DFT-PBEsol gives the clean Ti-terminated TiN(111) surface with an adsorbed Zn_6 cluster (most stable 3D or vertical isomer) (remark: the slab's magnetism may be an artefact) a minimum Zn-Zn interatomic distance in the cluster of 2.47 Å, a shortest distance to a surface Ti atom of 2.54 Å, a Σq_Bader over the cluster atoms of -2.26 e, a cluster net spin magnetic moment from Hirshfeld analysis of 0.0 μ_B and an adhesion energy of the cluster to the support, without cluster relaxation energy (positive = attractive) of 10.13 eV.